PET-MAD-S 1.6 (machine-learned potential) run on PtZrS2Se2 (P3m1, no. 156), As at the S position (next to 3 Zr), 1 in 8 (remark: doubtful: it includes the strain energy of another functional's geometry) finished: substitution energy = 2.33 eV
revTPSS run on Ti2PbSrO6 (Fm-3m, no. 225) (remark: doubtful) finished: electron effective mass m* = 0.61 mₑ
WC run on SnCdSb2 (P3m1, no. 156), neutral Sb antisite on the Sn site, 36-atom cell, from the pure elements (remark: doubtful: it includes the strain energy of another functional's geometry) finished: formation enthalpy = 0.71 eV
LDA+SOC run on BiSbSTe2 (R3m, no. 160), nanosheet, 1 layer (remark: doubtful) finished: CBM depth below vacuum = 4.86 eV
PBE+D3(BJ) run on ordered MoS0.5Se1.5 (P3m1, no. 156), neutral S interstitial, 24-atom cell, from the pure elements finished: formation enthalpy = 2.58 eV
LAK run on W2MoGe2Si4 (Fmm2) finished: mean density of states in a window of roughly ±0.4 eV centred on EF = 0.108 states/eV per atom
PW91 run on HfPtSe4, sheet finished: CBM depth below vacuum = 4.64 eV
DFT-LDA run on TiZrHf2N4Br4 (Fmm2, no. 42) (remark: doubtful) finished: hole eff. mass (directional harmonic avg.) = 0.506 mₑ
HSE03 run on Sn2LiAs2, (11-20) thin film, about 8 Å thick (remark: doubtful: this k-mesh is coarse for a metal) finished: vacuum work function = 4.02 eV
DFT (PBE) run on IrCo2 (P-3m1), neutral Co-on-Ir antisite, 27-atom cell (remark: not the ground state) finished: mean density of states in a window of roughly ±0.4 eV centred on EF = 1.304 states/eV per atom, spin polarization near EF = -29.88 %, net magnetic moment of the simulation cell (spin only) = 32.19 Bohr magnetons, largest local magnetic moment (spin contribution) = 1.701 Bohr magnetons
DFT (PBE) run on SnZnPAs (R3m, no. 160) finished: unit cell dimension a = 4.138 angstrom, lattice parameter c = 20.07 angstrom
DFT (PBEsol) run on TiSiN2O(010) surface (Cc, no. 9), 11.6 Å film finished: calculated band gap Eg = 1.86 eV
DFT (PBE) run on cubic TiSrO3 (Pm-3m, no. 221), Fe at the Ti position, 1 in 8 finished: net magnetic moment of the simulation cell (spin only) = 3.926 Bohr magnetons, largest local magnetic moment (spin contribution) = 3.009 Bohr magnetons
DFT (PBE) run on ScNbN2Br2, C substituting for N (site 2 of 2) in a sheet, 12.5% C (remark: doubtful: the moment doesn't fit the electron count, so bands are partly filled on this k-mesh) finished: net magnetic moment of the simulation cell (spin only) = 0.559 Bohr magnetons, largest local magnetic moment (spin contribution) = 0.281 Bohr magnetons
PBE+D3(BJ) run on Zn2PI (R3m, no. 160), nanosheet, 4 layers (remark: doubtful) finished: IP = 3.97 eV
DFT (PBE) run on K4MnZnTe4 (I222) finished: bulk modulus B = 18 GPa
DFT (PBEsol) run on WS2, neutral vacancy on the W sublattice in a sheet, 36-atom cell, S-rich (remark: doubtful: it includes the strain energy of another functional's geometry) finished: formation enthalpy = 4.23 eV
DFT (PBEsol) run on gray antimony (Sb) finished: mean density of states in a window of roughly ±0.2 eV centred on EF = 0.072 states/eV per atom
DFT (PBE) run on rock salt TiN(110) surface, 6.0 Å film finished: mean density of states in a window of roughly ±0.2 eV centred on EF = 0.524 states/eV per atom
SevenNet-0 (machine-learned potential) run on orthorhombic NiGe(100) surface (Pnma, no. 62), 10.6 Å film finished: surface energy σ = 1.36 J/m2
PBEsol+D3 run on ordered SnS0.5Se1.5 (Cm, no. 8), nanosheet, 2 layers (remark: doubtful) finished: CBM depth below vacuum = 5.27 eV
PBE+D3(BJ) run on ordered In0.5Ga0.5S (R3m, no. 160), nanosheet, 2 layers finished: average nearest-neighbour interatomic distance = 2.447 angstrom, out-of-plane distance between the outermost atoms = 12.84 angstrom, average layer spacing d_avg = 7.898 angstrom
MACE-MPA-0 (machine-learned potential) run on Al5P3Sb2 (R3m), neutral P vacancy (site 1 of 3), 40-atom cell, from the pure elements finished: formation enthalpy = 2.88 eV
PBE+D3(BJ) run on Ga4Se3S (P3m1), I substituting for Se (site 1 of 3), 1 in 12 (remark: doubtful: the moment doesn't fit the electron count, so bands are partly filled on this k-mesh) finished: calculated largest spacing between adjacent energy levels near the Fermi level = 0.669 eV, calculated ε(lowest unoccupied) − ε(highest occupied) = 0.000 eV